First-principles data

Q: What does hybrid DFT (HSE06) give for BAl2As3 in No. 156?
A: The calculated band gap is 1.21 eV.